First-principles data

- SbI3Cl8 (P-1), uniaxially strained by +0.5% along [100]: PBE+D3(BJ) (remark: without LO-TO splitting) highest phonon wavenumber at q = 0 (without LO–TO splitting) 341 1/cm
- Fe2PtPd3Ni2 (Pmm2): SevenNet-l3i5 (machine-learned potential) (remark: without LO-TO splitting) highest phonon wavenumber at q = 0 (without LO–TO splitting) 255 1/cm
- InScAl2N4 (P3m1): r2SCAN (remark: without LO-TO splitting) highest phonon wavenumber at q = 0 (without LO–TO splitting) 773 1/cm
- TaB2 (P63/mmc): PBEsol (remark: without LO-TO splitting) highest phonon wavenumber at q = 0 (without LO–TO splitting) 895 1/cm
- In2Cu (Fm-3m), uniaxial [001] strain of +1.6%, laterally clamped: LDA (remark: without LO-TO splitting) highest phonon wavenumber at q = 0 (without LO–TO splitting) 160 1/cm
- SbGa4P3As2 (R3m): PET-OMat-S (machine-learned potential) (remark: without LO-TO splitting) highest phonon wavenumber at q = 0 (without LO–TO splitting) 332 1/cm
- Cd3Zn3S5Se (Cm): PET-OMAD-S (machine-learned potential) (remark: without LO-TO splitting) highest phonon wavenumber at q = 0 (without LO–TO splitting) 321 1/cm
- ordered In0.25Ga0.75Se0.5S0.5 (P3m1): PET-OMAD-S+D3(BJ) (machine-learned potential) (remark: without LO-TO splitting) highest phonon wavenumber at q = 0 (without LO–TO splitting) 328 1/cm
- Bi2O2Se (I4/mmm), 3 GPa: MACE-MPA-0 (machine-learned potential) (remark: without LO-TO splitting) highest phonon wavenumber at q = 0 (without LO–TO splitting) 430 1/cm
- ordered Ga0.5Al0.5N (P3m1), +1% equibiaxial strain in (0001): PBEsol (remark: without LO-TO splitting) highest phonon wavenumber at q = 0 (without LO–TO splitting) 692 1/cm
- CoPd2NiAl4 (I4mm): SevenNet-l3i5 (machine-learned potential) (remark: without LO-TO splitting) highest phonon wavenumber at q = 0 (without LO–TO splitting) 331 1/cm
- elpasolite Cs2LiLaCl6 (Fm-3m), at 2 GPa: PBEsol+D3(BJ) (remark: without LO-TO splitting) highest phonon wavenumber at q = 0 (without LO–TO splitting) 345 1/cm